First-principles data

Formula & System & Functional & Remark & Intrinsic-atomic-orbital (IAO) charge of Cl (ground state) [e] \\
\hline
orthorhombic Hf$_{0.5}$Zr$_{0.5}$O$_2$(100) film on an amorphous SiO$_2$ substrate & added Cl atom (bonded to 1 Zr at 2.45 Å and 2 Hf at 2.52 to 2.84 Å; 0.6 Å into the orthorhombic Hf0.5Zr0.5O2 from the interface) at an O vacancy with added Cl (charge -1; 0.6 Å into the orthorhombic Hf0.5Zr0.5O2 from the interface) in a stack & DFT-HSE06 & one small model of the interface; the alloy is an ordered stand-in & -0.18 \\